Relaxed structures from a DFT study of these cases:
- an O vacancy with added N near the interface of Al2O3 on Ga-terminated GaAs(001)
- an O vacancy near the interface of Al2O3 on Ga-terminated GaAs(001)

They can include metastable forms and reference structures, such as a clean host or a free molecule. Learned potentials proposed many of the starting structures, and made any amorphous part.

A periodic cell (Al56As48Ga56H2NO94, charge -1), relaxed in r2SCAN:
257
Lattice="11.3358 0 0 0 11.3358 0 -0.0466 0.1965 31.2178" pbc="T T T"
Ga 8.667 8.705 0.17
Ga 2.572 8.826 0.233
Ga 8.165 2.749 0.269
O 1.723 4.084 0.269
Ga 5.798 5.512 0.337
Ga 0.134 11.26 0.32
Ga 5.271 0.475 0.494
Ga 2.869 2.907 0.989
As 9.826 4.292 1.382
As 1.27 7.152 1.473
As 7.078 7.267 1.493
As 4.114 10.051 1.7
As 9.905 10.059 1.743
As 1.351 1.329 1.917
As 6.975 1.455 1.877
As 4.378 4.441 1.96
Ga 8.478 5.738 2.919
Ga 11.236 2.966 2.989
Ga 2.707 5.844 3.04
Ga 5.626 8.606 3.005
Ga 11.313 8.533 3.053
Ga 8.464 0.043 3.201
Ga 5.716 2.964 3.332
Ga 2.803 11.343 3.295
As 1.349 4.343 4.446
As 9.873 7.119 4.442
As 9.87 1.558 4.502
As 4.188 7.221 4.457
As 7.02 9.951 4.53
As 4.224 1.5 4.609
As 7.158 4.427 4.563
As 1.347 9.917 4.579
Ga 11.287 0.094 5.91
Ga 2.763 2.941 5.937
Ga 11.296 5.744 5.904
Ga 5.621 5.798 5.892
Ga 8.471 8.529 5.91
Ga 5.65 0.071 5.983
Ga 8.503 2.947 5.971
Ga 2.815 8.57 5.97
As 1.371 1.489 7.346
As 4.224 4.358 7.31
As 1.386 7.149 7.34
As 9.887 9.987 7.307
As 7.075 1.514 7.351
As 9.915 4.341 7.37
As 7.042 7.159 7.355
As 4.223 9.99 7.373
Ga 8.498 0.076 8.741
Ga 2.798 0.067 8.777
Ga 5.633 2.931 8.75
Ga 11.303 2.904 8.781
Ga 8.467 5.735 8.775
Ga 2.824 5.76 8.752
Ga -0.014 8.595 8.756
Ga 5.65 8.588 8.79
As 4.242 1.48 10.148
As 1.413 4.331 10.127
As 9.899 7.169 10.149
As 9.892 1.47 10.189
As 7.053 4.319 10.198
As 4.217 7.182 10.191
As 1.395 9.99 10.217
As 7.102 10.006 10.155
Ga 2.797 2.891 11.524
Ga 0.013 5.756 11.54
Ga 5.692 0.076 11.57
Ga 11.315 0.083 11.647
Ga 8.451 2.855 11.621
Ga 5.648 5.779 11.603
Ga 8.512 8.594 11.586
Ga 2.819 8.576 11.676
As 4.196 4.298 12.904
As 9.945 4.303 12.902
As 1.409 1.546 13.002
As 1.363 7.125 13.044
As 7.072 7.23 12.992
As 4.3 10.044 13.009
As 9.926 9.958 13.049
As 7.047 1.437 13.084
Ga 8.583 5.776 14.247
Ga 2.894 0.175 14.39
Ga 5.545 2.929 14.384
Ga -0.019 2.968 14.435
Ga 2.755 5.589 14.381
Ga 0.032 8.6 14.546
Ga 5.692 8.653 14.505
Ga 8.476 11.286 14.508
As 7.117 4.371 15.538
As 4.273 6.995 15.623
As 9.966 1.422 15.799
As 9.885 7.053 15.831
As 1.738 9.926 15.755
As 4.142 1.656 15.95
As 1.325 4.339 15.961
As 7.133 9.924 16.105
Ga 8.286 2.797 16.88
Ga 0.359 0.123 16.973
Ga 5.768 5.716 17.023
Ga 5.786 0.354 17.187
Ga 2.946 8.029 17.303
Ga 0.234 6.111 17.415
Ga 8.288 7.95 17.432
Ga 2.402 2.771 17.561
N 1.216 7.639 17.829
O 6.988 1.737 17.865
O 6.652 7.121 17.945
H 5.032 4.712 17.968
O 1.349 1.29 18.18
O 8.689 3.651 18.444
O 11.233 10.477 18.471
O 4.296 8.386 18.597
O 4.703 11.182 18.644
O 11.251 5.043 18.927
O 9.376 7.867 18.883
O 2.83 3.895 18.999
Al 0.685 8.938 18.965
Al 7.519 2.413 19.484
Al 5.807 7.605 19.53
O 2.116 10.018 19.48
Al 1.047 0.145 19.618
Al 10.004 3.87 19.673
Al 3.864 9.708 19.733
Al 5.187 0.719 20.056
O 6.367 3.767 20.074
Al 4.371 4.028 20.087
Al 1.352 4.73 20.119
O 4.877 6.028 20.185
O 6.894 0.716 20.286
O 9.091 2.308 20.334
O 1.839 6.557 20.344
O 0.305 3.139 20.36
O 6.077 9.284 20.449
O 7.288 6.901 20.451
Al 8.859 7.68 20.531
O 0.056 8.599 20.622
O 4.356 2.185 20.658
Al 7.209 5.188 20.812
O 10.879 11.323 20.815
O 9.016 4.896 20.87
Al 3.44 6.658 21.035
O 1.829 0.976 21.062
O 3.815 8.409 21.116
O 8.744 9.358 21.128
Al 7.333 10.479 21.193
O 4.242 10.972 21.151
O 3.076 4.617 21.294
Al 9.707 1.146 21.393
Al 0.517 7.039 21.441
Al 10.424 9.782 21.545
Al 0.868 2.279 21.746
O 0.289 5.236 21.702
Al 3.405 1.148 21.786
O 9.899 7.126 22.029
O 8.518 0.261 22.235
Al 5 9.271 22.184
Al 9.96 5.253 22.401
O 6.711 5.193 22.53
O 10.731 1.867 22.668
O 6.441 10.324 22.839
O 2.1 2.812 22.901
O 3.513 6.548 22.917
O 5.994 7.871 23.033
Al 2.923 4.513 23.058
O 1.02 7.653 23.054
O 6.638 2.117 23.265
O 8.984 3.863 23.34
Al 5.357 6.187 23.328
O 10.726 9.693 23.313
O 3.958 0.857 23.442
Al 7.198 3.797 23.515
O 4.579 4.377 23.642
O 3.684 9.412 23.565
Al 7.617 0.357 23.754
Al 10.617 7.63 23.823
Al 2.62 7.922 23.792
Al 9.807 2.477 24.043
O 10.583 5.835 24.044
Al 7.094 8.881 24.064
O 1.464 0.705 24.298
Al 5.295 1.635 24.27
Al 3.045 10.898 24.439
Al 0.347 10.683 24.455
Al 1.504 2.599 24.648
O 1.978 4.496 24.609
O 8.201 10.207 24.581
O 8.745 7.826 24.675
O 8.72 1.405 24.857
O 11.124 3.098 25.009
O 1.727 9.698 25.007
O 5.271 6.287 25.086
O 6.378 0.513 25.214
O 6.781 4.208 25.168
Al 4.969 4.46 25.414
Al 10.87 4.83 25.414
O 4.64 2.651 25.525
O 2.32 7.209 25.495
Al 9.445 9.396 25.497
O 10.984 8.171 25.585
O 6.078 8.963 25.615
O 10.581 10.787 25.82
O 3.948 11.392 25.931
Al 2.229 5.495 26.057
Al 1.303 8.481 26.23
O 9.378 5.135 26.348
Al 5.835 7.342 26.336
Al 7.759 1.164 26.424
O 2.006 2.317 26.399
Al 5.617 10.531 26.36
Al 8.952 7.108 26.497
Al 3.674 1.722 26.607
Al 7.584 4.581 26.709
O 3.738 4.876 26.677
O 0.604 5.266 26.777
O 7.325 6.513 26.81
O 7.907 2.794 27.056
O 8.852 8.923 27.1
Al 10.519 11.092 27.548
O 4.605 7.24 27.596
O 6.655 11.5 27.616
O 9.053 0.685 27.809
Al 0.846 2.304 27.794
O 6.048 4.538 27.818
O 2.068 9.028 27.755
O 4.809 9.847 27.844
O 0.681 0.559 28.026
O 10.664 3.167 28.012
O 9.921 6.926 28.006
Al 10.395 5.189 28.108
O 4.339 1.684 28.218
Al 4.51 5.547 28.28
Al 9.003 2.668 28.441
Al 3.728 8.547 28.384
O 10.991 9.706 28.511
O 8.633 4.522 28.777
Al 9.638 8.556 28.764
Al 4.832 11.323 28.768
Al 1.409 10.361 28.917
O 1.85 2.84 29.14
O 3.051 5.375 29.162
Al 7.688 11.46 29.215
Al 6.956 4.872 29.303
O 3.013 11.297 29.294
Al 3.133 1.723 29.541
O 0.104 5.359 29.59
O 5.699 6.058 29.745
O 8.414 9.845 29.718
Al 1.711 4.579 29.812
O 8.28 1.851 29.886
O 3.505 8.481 30.064
O 6.006 11.454 30.086
H 10.777 0.971 30.409
O 9.785 7.735 30.476
O 1.166 10.142 30.703
O 6.897 4.225 30.935
O 3.947 1.976 31.058
Ga 10.858 6.271 31.144

A periodic cell (Al56As48Ga56H2NO94, net moment 1 μB), relaxed in r2SCAN:
257
Lattice="11.3358 0 0 0 11.3358 0 -0.0466 0.1965 31.2178" pbc="T T T"
Ga 8.663 8.699 0.161
Ga 2.573 8.821 0.234
Ga 8.16 2.747 0.264
O 1.724 4.086 0.259
Ga 5.791 5.508 0.322
Ga 0.13 11.256 0.311
Ga 5.267 0.472 0.495
Ga 2.86 2.905 0.988
As 9.815 4.293 1.38
As 1.258 7.153 1.472
As 7.062 7.268 1.484
As 4.101 10.055 1.704
As 9.893 10.06 1.737
As 1.334 1.332 1.913
As 6.964 1.461 1.877
As 4.367 4.446 1.953
Ga 8.458 5.741 2.911
Ga 11.219 2.966 2.986
Ga 2.692 5.845 3.035
Ga 11.294 8.534 3.047
Ga 5.608 8.605 3
Ga 8.448 0.043 3.195
Ga 5.699 2.969 3.328
Ga 2.782 11.345 3.294
As 1.327 4.348 4.444
As 9.847 7.124 4.439
As 9.847 1.562 4.502
As 4.162 7.227 4.459
As 6.998 9.957 4.527
As 4.201 1.508 4.607
As 7.135 4.434 4.563
As 1.32 9.921 4.579
Ga 11.258 0.098 5.906
Ga 2.736 2.946 5.932
Ga 11.266 5.748 5.897
Ga 5.591 5.803 5.889
Ga 8.441 8.533 5.904
Ga 5.622 0.075 5.977
Ga 8.474 2.952 5.967
Ga 2.782 8.575 5.972
As 1.338 1.498 7.345
As 4.189 4.366 7.313
As 1.348 7.152 7.345
As 9.851 9.994 7.307
As 7.041 1.523 7.352
As 9.881 4.35 7.371
As 7.005 7.169 7.355
As 4.186 10.005 7.374
Ga 8.459 0.081 8.737
Ga 5.595 2.939 8.748
Ga 2.763 0.087 8.778
Ga 11.266 2.91 8.775
Ga 8.427 5.744 8.769
Ga 2.781 5.759 8.755
Ga 5.603 8.594 8.783
Ga 11.277 8.599 8.753
As 1.365 4.331 10.141
As 4.194 1.511 10.166
As 9.852 1.478 10.189
As 7.012 4.329 10.198
As 4.169 7.189 10.193
As 9.844 7.183 10.156
As 1.356 9.999 10.209
As 7.042 10.024 10.151
Ga 11.292 5.763 11.534
Ga 5.639 0.096 11.571
Ga 11.28 0.089 11.635
Ga 2.751 2.915 11.565
Ga 8.406 2.863 11.615
Ga 5.599 5.785 11.599
Ga 8.433 8.605 11.579
Ga 2.766 8.588 11.672
As 4.144 4.348 12.946
As 9.894 4.309 12.906
As 1.369 1.525 13.033
As 1.315 7.124 13.038
As 6.991 7.247 13.002
As 4.259 10.043 13.011
As 9.861 9.976 13.023
As 6.992 1.461 13.086
Ga 8.479 5.761 14.224
Ga 2.878 0.139 14.426
Ga 5.477 2.938 14.396
Ga 11.284 2.983 14.428
Ga 2.771 5.713 14.452
Ga 5.579 8.627 14.549
Ga 11.254 8.562 14.487
Ga 8.436 11.317 14.488
As 6.978 4.444 15.554
As 1.535 9.942 15.734
As 9.88 1.492 15.786
As 9.825 7.004 15.809
As 4.033 7.241 15.838
As 1.357 4.306 15.939
As 4.114 1.629 15.976
As 7.096 9.953 16.07
Ga 8.222 2.902 16.876
Ga 0.23 0.185 16.987
Ga 5.618 5.847 17.025
Ga 5.822 0.395 17.21
Ga 0.24 6.01 17.328
Ga 8.219 8.007 17.333
Ga 2.383 2.728 17.594
N 0.931 7.688 17.842
Ga 2.624 8.49 17.808
O 6.996 1.783 17.869
O 6.673 7.154 17.948
H 4.998 4.797 18.008
O 1.304 1.241 18.181
O 8.701 3.696 18.444
O 11.166 10.441 18.453
O 4.335 8.382 18.654
O 4.81 11.235 18.687
Al 11.095 8.712 18.797
O 11.266 5.05 18.905
O 9.397 8.044 18.861
O 2.839 3.885 18.993
O 2.354 10.007 19.223
Al 7.553 2.438 19.486
Al 5.833 7.614 19.544
Al 1.135 11.297 19.562
Al 10.038 3.873 19.664
Al 4.057 9.762 19.784
Al 5.221 0.804 20.104
O 6.391 3.783 20.065
Al 4.387 4.051 20.086
Al 1.38 4.752 20.117
O 4.926 6.055 20.225
O 6.931 0.767 20.311
O 9.144 2.304 20.294
O 1.892 6.606 20.282
O 0.349 3.164 20.358
O 7.348 6.912 20.405
O 6.08 9.314 20.429
Al 8.881 7.707 20.583
O 11.301 8.605 20.591
O 4.36 2.239 20.698
Al 7.241 5.197 20.802
O 10.912 11.293 20.796
O 9.05 4.905 20.854
O 1.872 0.886 21.009
Al 3.473 6.701 21.042
O 8.736 9.38 21.132
O 3.842 8.453 21.165
Al 7.335 10.514 21.203
O 4.304 11.026 21.186
O 3.08 4.655 21.272
Al 9.746 1.138 21.358
Al 0.58 7.086 21.399
O 0.311 5.305 21.643
Al 10.408 9.811 21.598
Al 0.907 2.206 21.677
Al 3.403 1.186 21.827
O 9.878 7.138 22.054
O 8.568 0.262 22.23
Al 5.023 9.284 22.252
Al 9.996 5.266 22.386
O 6.761 5.207 22.521
O 10.775 1.853 22.631
O 2.171 2.745 22.826
O 6.473 10.336 22.843
O 3.548 6.556 22.914
Al 2.978 4.486 23.03
O 1.054 7.69 23.014
O 6.041 7.877 23.032
O 6.675 2.114 23.262
O 9.025 3.858 23.315
Al 5.394 6.189 23.321
O 10.749 9.693 23.334
O 3.99 0.851 23.468
Al 7.235 3.799 23.506
O 4.629 4.374 23.617
O 3.726 9.41 23.609
Al 7.661 0.354 23.758
Al 10.649 7.622 23.823
Al 2.649 7.922 23.793
Al 9.845 2.463 24.01
O 10.641 5.826 24.025
Al 7.143 8.863 24.085
O 1.492 0.695 24.287
Al 5.339 1.625 24.278
Al 0.379 10.677 24.477
Al 3.079 10.898 24.467
Al 1.542 2.578 24.617
O 2.028 4.449 24.561
O 8.247 10.196 24.57
O 8.77 7.813 24.682
O 8.762 1.401 24.847
O 11.161 3.088 24.971
O 1.759 9.695 25.022
O 5.299 6.287 25.076
O 6.421 0.502 25.215
O 6.817 4.214 25.155
Al 5.005 4.458 25.404
Al 10.874 4.81 25.401
O 4.682 2.652 25.523
O 2.327 7.187 25.471
Al 9.481 9.388 25.504
O 11.016 8.169 25.574
O 6.113 8.959 25.62
O 10.607 10.783 25.83
O 3.985 11.396 25.949
Al 2.246 5.466 26.019
Al 1.331 8.464 26.234
O 9.392 5.132 26.332
Al 5.853 7.338 26.339
Al 7.792 1.157 26.423
O 2.033 2.311 26.38
Al 5.649 10.525 26.374
Al 8.964 7.101 26.5
Al 3.707 1.734 26.61
O 3.755 4.868 26.65
Al 7.604 4.573 26.709
O 0.628 5.239 26.743
O 7.34 6.507 26.817
O 7.925 2.788 27.046
O 8.873 8.914 27.098
O 4.612 7.233 27.584
Al 10.54 11.092 27.558
O 6.679 11.497 27.618
O 9.075 0.688 27.808
Al 0.866 2.303 27.776
O 6.055 4.53 27.8
O 2.089 9.016 27.758
O 4.834 9.837 27.854
O 0.704 0.557 28.022
O 10.678 3.165 27.994
O 9.948 6.919 27.996
Al 10.407 5.178 28.099
O 4.356 1.685 28.225
Al 4.514 5.538 28.263
Al 9.018 2.659 28.435
Al 3.748 8.537 28.393
O 11.009 9.701 28.511
O 8.637 4.518 28.758
Al 9.657 8.55 28.763
Al 4.838 11.317 28.773
Al 1.427 10.354 28.916
O 1.861 2.837 29.128
O 3.052 5.37 29.138
Al 7.696 11.458 29.221
Al 6.959 4.867 29.29
O 3.027 11.292 29.293
Al 3.14 1.719 29.539
O 0.108 5.351 29.582
O 5.697 6.049 29.729
O 8.425 9.843 29.713
Al 1.718 4.575 29.801
O 8.287 1.851 29.882
O 3.516 8.475 30.072
O 6.013 11.452 30.091
H 10.774 0.959 30.394
O 9.784 7.726 30.47
O 1.174 10.143 30.703
O 6.898 4.224 30.923
O 3.941 1.972 31.063
Ga 10.859 6.261 31.136

A periodic cell (Al56As48Ga56H2NO94, charge +1), relaxed in r2SCAN:
257
Lattice="11.3358 0 0 0 11.3358 0 -0.0466 0.1965 31.2178" pbc="T T T"
Ga 8.666 8.705 0.158
Ga 2.578 8.826 0.23
Ga 8.163 2.751 0.256
O 1.723 4.092 0.27
Ga 5.793 5.513 0.315
Ga 0.134 11.26 0.306
Ga 5.273 0.477 0.491
Ga 2.865 2.909 0.985
As 9.818 4.299 1.375
As 1.262 7.158 1.468
As 7.065 7.274 1.48
As 4.105 10.061 1.702
As 9.898 10.065 1.735
As 1.339 1.335 1.911
As 6.969 1.468 1.875
As 4.371 4.452 1.949
Ga 8.463 5.748 2.899
Ga 11.224 2.975 2.973
Ga 2.695 5.851 3.024
Ga 11.299 8.541 3.039
Ga 5.613 8.611 2.991
Ga 8.453 0.05 3.186
Ga 5.704 2.976 3.319
Ga 2.788 11.351 3.288
As 1.331 4.355 4.436
As 9.852 7.13 4.432
As 9.854 1.569 4.493
As 4.167 7.234 4.451
As 7.003 9.963 4.52
As 4.207 1.515 4.6
As 7.14 4.442 4.555
As 1.327 9.927 4.574
Ga 11.264 0.106 5.895
Ga 2.74 2.954 5.921
Ga 5.597 5.811 5.877
Ga 11.271 5.756 5.887
Ga 8.448 8.54 5.894
Ga 5.628 0.082 5.967
Ga 8.481 2.96 5.955
Ga 2.79 8.581 5.964
As 1.345 1.505 7.336
As 7.05 1.53 7.34
As 4.197 4.374 7.301
As 1.356 7.158 7.335
As 7.012 7.176 7.345
As 9.86 10.001 7.297
As 9.888 4.356 7.361
As 4.195 10.012 7.367
Ga 8.468 0.09 8.727
Ga 5.604 2.948 8.735
Ga 2.788 5.765 8.748
Ga 11.285 8.607 8.744
Ga 2.77 0.096 8.771
Ga 11.273 2.916 8.767
Ga 8.433 5.752 8.76
Ga 5.614 8.602 8.777
As 1.372 4.336 10.13
As 9.855 7.187 10.143
As 7.056 10.033 10.14
As 4.208 1.52 10.152
As 9.861 1.485 10.18
As 7.023 4.332 10.188
As 4.177 7.196 10.182
As 1.364 10.005 10.2
Ga 11.298 5.767 11.529
Ga 5.654 0.111 11.561
Ga 11.288 0.095 11.634
Ga 2.759 2.92 11.558
Ga 8.416 2.869 11.617
Ga 5.607 5.791 11.594
Ga 8.45 8.614 11.572
Ga 2.776 8.595 11.669
As 4.159 4.348 12.935
As 9.906 4.312 12.902
As 1.376 1.534 13.02
As 1.322 7.128 13.025
As 7.008 7.249 12.982
As 9.875 9.981 13.021
As 4.273 10.058 12.99
As 7.006 1.466 13.082
Ga 8.491 5.769 14.231
Ga 2.886 0.143 14.425
Ga 5.483 2.94 14.406
Ga 11.3 2.99 14.435
Ga 2.774 5.715 14.45
Ga 5.602 8.648 14.529
Ga 11.27 8.563 14.503
Ga 8.45 11.319 14.498
As 6.987 4.449 15.545
As 1.573 9.929 15.724
As 9.905 1.489 15.782
As 9.831 7.008 15.811
As 4.067 7.247 15.787
As 1.369 4.311 15.943
As 4.118 1.633 15.973
As 7.102 9.956 16.067
Ga 8.238 2.905 16.881
Ga 0.262 0.175 16.999
Ga 5.619 5.854 17.032
Ga 5.831 0.404 17.218
Ga 0.252 6.018 17.348
Ga 8.215 8.004 17.342
Ga 2.39 2.729 17.615
N 0.906 7.704 17.832
O 7.013 1.785 17.858
O 6.665 7.156 17.949
Ga 2.575 8.504 17.941
H 4.972 4.801 17.979
O 1.322 1.233 18.19
O 8.711 3.703 18.441
O 11.183 10.436 18.456
O 4.325 8.383 18.639
O 4.812 11.257 18.689
Al 11.072 8.707 18.802
O 11.276 5.043 18.906
O 9.38 8.044 18.866
O 2.851 3.889 18.998
O 2.371 10.007 19.258
Al 7.558 2.437 19.488
Al 5.825 7.608 19.555
Al 1.135 11.294 19.589
Al 10.046 3.872 19.67
Al 4.106 9.772 19.793
Al 5.22 0.823 20.115
O 6.392 3.783 20.056
Al 4.387 4.057 20.105
Al 1.382 4.758 20.135
O 4.913 6.043 20.215
O 6.932 0.78 20.305
O 9.153 2.303 20.286
O 1.897 6.619 20.289
O 0.358 3.164 20.366
O 7.336 6.908 20.409
O 6.084 9.328 20.386
Al 8.87 7.704 20.595
O 11.291 8.607 20.592
O 4.357 2.251 20.715
Al 7.244 5.191 20.807
O 10.911 11.289 20.796
O 9.052 4.905 20.852
O 1.873 0.885 21.021
Al 3.475 6.698 21.058
O 8.729 9.379 21.133
O 3.881 8.445 21.156
Al 7.332 10.519 21.197
O 4.313 11.035 21.189
O 3.07 4.66 21.283
Al 9.748 1.14 21.36
Al 0.577 7.093 21.404
O 0.307 5.312 21.64
Al 10.398 9.812 21.606
Al 0.91 2.208 21.689
Al 3.403 1.19 21.842
O 9.87 7.138 22.059
O 8.565 0.262 22.224
Al 5.022 9.279 22.281
Al 9.994 5.267 22.391
O 6.757 5.201 22.52
O 10.774 1.852 22.633
O 2.177 2.741 22.835
O 6.472 10.332 22.834
O 3.549 6.563 22.922
Al 2.976 4.484 23.043
O 1.051 7.691 23.018
O 6.046 7.874 23.035
O 6.674 2.111 23.262
O 9.025 3.856 23.312
Al 5.395 6.186 23.332
O 10.748 9.693 23.338
O 3.992 0.845 23.477
Al 7.235 3.795 23.509
O 4.628 4.378 23.623
O 3.721 9.407 23.613
Al 7.662 0.351 23.758
Al 10.646 7.62 23.831
Al 2.641 7.922 23.81
Al 9.845 2.463 24.014
O 10.643 5.824 24.026
Al 7.153 8.853 24.092
O 1.493 0.692 24.293
Al 5.342 1.621 24.285
Al 0.379 10.674 24.482
Al 3.077 10.897 24.477
Al 1.542 2.574 24.628
O 2.024 4.448 24.568
O 8.25 10.192 24.564
O 8.771 7.81 24.685
O 8.761 1.399 24.846
O 11.161 3.086 24.974
O 1.758 9.688 25.027
O 5.302 6.286 25.085
O 6.424 0.497 25.215
O 6.819 4.214 25.156
Al 5.007 4.457 25.413
Al 10.877 4.809 25.404
O 4.685 2.65 25.526
O 2.323 7.185 25.481
Al 9.481 9.389 25.509
O 11.014 8.168 25.58
O 6.117 8.957 25.622
O 10.607 10.784 25.833
Al 2.246 5.464 26.027
O 3.987 11.394 25.956
Al 1.328 8.463 26.245
O 9.395 5.133 26.334
Al 5.856 7.337 26.347
Al 7.793 1.158 26.424
O 2.036 2.311 26.388
Al 5.652 10.522 26.377
Al 8.967 7.099 26.505
Al 3.71 1.734 26.615
Al 7.608 4.574 26.709
O 3.755 4.865 26.657
O 0.628 5.238 26.75
O 7.343 6.506 26.823
O 7.93 2.789 27.045
O 8.872 8.913 27.101
O 4.611 7.232 27.588
Al 10.542 11.095 27.561
O 6.68 11.499 27.62
O 9.077 0.688 27.812
Al 0.869 2.304 27.784
O 6.057 4.529 27.801
O 2.092 9.016 27.764
O 4.84 9.835 27.858
O 0.707 0.558 28.027
O 10.682 3.166 27.999
O 9.952 6.919 28.001
Al 10.413 5.178 28.1
O 4.36 1.686 28.23
Al 4.517 5.536 28.266
Al 9.021 2.662 28.435
Al 3.752 8.537 28.397
O 11.012 9.702 28.512
O 8.643 4.519 28.761
Al 9.66 8.55 28.763
Al 4.844 11.318 28.773
Al 1.43 10.357 28.916
O 1.863 2.836 29.138
O 3.063 5.364 29.153
Al 7.7 11.461 29.219
Al 6.965 4.871 29.288
O 3.033 11.291 29.298
Al 3.145 1.719 29.541
O 0.114 5.353 29.585
O 5.706 6.056 29.727
O 8.429 9.846 29.715
Al 1.722 4.574 29.808
O 8.292 1.853 29.884
O 3.526 8.471 30.079
O 6.018 11.454 30.093
H 10.775 0.969 30.397
O 9.788 7.73 30.473
O 1.177 10.146 30.704
O 6.902 4.231 30.924
O 3.945 1.975 31.067
Ga 10.862 6.267 31.131
